DFT results

Formula  Space group  Theory  Remark  Result
ScInCu₂O₄  P2/m, no. 10  PET-OMAD-S (machine-learned potential)  without LO-TO splitting  highest phonon wavenumber at q = 0 (without LO–TO splitting) 669 cm^-1
AlZn₂Sc₃  P-3m1, no. 164  HSE  -  theoretical electronic band gap 0.00 eV